a-InGaZnO$_4$ (cooling rate 3 K/ps), Zn atom (neighbours O at 1.87, 1.95, 2.02 and 2.13 Å; nearest metal Ga at 2.71 Å), defect-free, melt-quenched sample 2 by DFT (r2SCAN) (remark: not checked against measurements; a learned potential made the glass) → initial-state Zn 1s core-level binding energy shift relative to the Zn average in the defect-free film 0.35 eV
cyclo[CH$_2$CH$_2$CH$_2$CH$_2$CH$_2$CH$_2$CH$_2$CH$_2$] adsorbate on IrSi(011) with Si termination (axes b < a < c) by rev-vdW-DF2 → maximum C-C bond length within the adsorbate 1.54 Å
random bcc W0.25Ta0.75 alloy by DFT (r2SCAN) → lattice parameter (a) 3.265 Å, average Ta-Ta bond length, d$_{avg}$ 2.847 Å, average Ta-W bond length 2.808 Å, average W-W bond length, d$_{avg}$ 2.786 Å
third transition state in the aqueous cleavage of the Ge-Ge bond of Ge(GeH3)(OH)2-GeH3 (a cluster model of germanium) by OH⁻, 3 further explicit waters, etchant at 1 mol/L, associative path; at this point: H transfer by B3LYP-D4/C-PCM → interatomic distance r(Ge-Ge) for the bond to the departing group 4.252 Å, abs(ν$_{imag}$) 1368 cm^-1
gas-phase oxidative addition Ru(cymene) + NH3 → RuH(cymene)(NH2), cymene: p-cymene by ωB97X-D3(BJ) (ωB97X-V for some structures) → ΔS$_{rxn}$ at 298 K and 1 bar -171.8 J/(mol K), ΔZPE of reaction 7.0 kJ mol⁻¹
gaseous Ta((CH3)3CN)(N(CH3)2)3 by PBE0-D3(BJ) → r$_{min}$(Ta–N) from the Ta center to the ligand 1.770 Å, r$_{max}$(Ta–N) between the central atom and its ligands 1.994 Å, Knizia IAO charge on the central Ta atom 1.39 e, partial atomic charge of the central Ta by Bader partitioning 2.56 e
hexagonal AlN (#186), wurtzite-type, equal biaxial tensile strain parallel to (11$\bar{2}$0), out-of-plane lattice parameter optimized by DFT (r2SCAN) → perpendicular strain ε$_⊥$ at an in-plane biaxial strain of 12% -3.4 %, perpendicular strain ε$_⊥$ at an in-plane biaxial strain of 14% -3.5 %, perpendicular strain ε$_⊥$ at an in-plane biaxial strain of 16% -3.5 %, perpendicular strain ε$_⊥$ at an in-plane biaxial strain of 18% -3.4 %, perpendicular strain ε$_⊥$ at an in-plane biaxial strain of 20% -2.1 %
amorphous HfO$_2$ surface with an OH density of 6.7 nm⁻², reaction O-H* + HfI4 → O-HfI3* + HI at a full inhibitor layer of butylphosphonic acid (bound by BuPO3H2 + OH* → PC4H10O3* + H2O; 3.3 per nm²), surface cell area 1.19 nm² by r2SCAN+rVV10 (remark: not checked against measurements; one patch of a glass that a learned potential made) → ΔE$_r$ for non-interacting reactants going to non-interacting products -0.59 eV
FeSi-type RuSi (#198), F incorporated on the Si sublattice by r2SCAN with HSE06 band edges (remark: an unsure finite-size correction; spin-orbit coupling matters here, and is left out; may be too deep; a charge may not be stable; this method missed its lab check) → acceptor level (0/−) above E$_v$ 0.46 eV, acceptor level (0/−) below E$_c$ 0.28 eV
amorphous SiO$_2$ surface with Si-CH$_3$ species at an areal density of 4.1 nm⁻², C atom (in C2H5; bonded to 2 H and C, and to Si of the surface) of reacted AlEt3 (split into C4H10Al (on O) and C2H5 (on Si)), at a coverage of 0.69/nm² by PBEsol ΔSCF on r2SCAN+rVV10 geometries (remark: not checked against measurements; one small patch, and a learned potential made the glass; other products may be lower) → ΔE$_B$(C 1s) with C bonded to 2 H, C and Al in gas-phase AlEt3 as zero -0.03 eV
gaseous ICl3, name: iodine trichloride by binary-encounter-Bethe (BEB) theory on Hartree-Fock orbitals with an ωB97M-V threshold (remark: not checked against measurements) → peak total electron-impact ionisation cross-section 13.7 Å², E(σ$_{max}$) for electron-impact ionization 68 eV
reactant complex of the gas-phase ligand exchange Ir(acac)(CO)2 + AlCl3 → IrCl(CO)2 + Al(acac)Cl2, singlet; acac: acetylacetonate by ωB97X-D3(BJ) → entropy difference ΔS vs. free reactants (298 K, 1 bar) -167.9 J/(mol K), sum of Hirshfeld charges on the atoms of the first reactant 0.35 e
OH–Si(111) with 100% coverage of the atop sites, Hf atom (in Cl3Hf; bonded to 3 Cl, and to 3 O of the surface) of the adsorbed product of the step O-H* + HfCl4 → O-HfCl3* + HCl, at a coverage of 0.87/nm² by r2SCAN+rVV10 (remark: an idealized termination; the product may have lower forms) → shortest Hf–Cl bond length 2.33 Å, longest Hf–Cl bond length 2.49 Å, distance from Hf to the nearest surface O atom 1.96 Å, maximum bond length r$_{max}$(Hf–O_surf) 2.33 Å, height h above the top non-H atom of the adsorbate-free slab 1.2 Å
HfCp(NMe2)3 adsorbed on Ge(100)-(2×1), with one Cl on each dimer atom, coverage 0.78 per nm², intact by r2SCAN+rVV10 (remark: the gap nearly closes, so it's sensitive to the cell and method; at best metastable, as a reacted form is lower in r2SCAN+rVV10) → surface deformation energy 0.02 eV, molecular deformation energy on adsorption 0.04 eV, interaction energy between the deformed adsorbate and the deformed surface -0.68 eV, nonlocal correlation contribution to the adsorption energy (dispersion) -0.47 eV
bixbyite In$_2$O$_3$, Cl incorporated on the O sublattice, charge +1, defect conc. 1E20 cm-3, w/o free-carrier scattering by r2SCAN + T-matrix and Boltzmann transport (remark: this method missed its lab check on dopants that give free carriers; the defect's scattering is probably a little low) → κ$_{lat}$ at 300 K with boundary scattering (L = 20 nm) 3.50 W m-1 K-1, κ$_{lat}$ at 300 K with boundary scattering (L = 100 nm) 5.70 W m-1 K-1, κ$_{lat}$ at 300 K with boundary scattering (L = 1000 nm) 9.56 W m-1 K-1
gas-phase reaction between MoOCl$_3$ and H$_2$ yielding the addition product MoH(OH)Cl$_3$ by CCSD(T)//ωB97X-D3(BJ) (remark: not checked against measurements; its basis overbinds saddles with such heavy atoms, so the barrier is probably too low) → activation enthalpy at 298 K relative to the separated reactants on the doublet surface 167.7 kJ mol⁻¹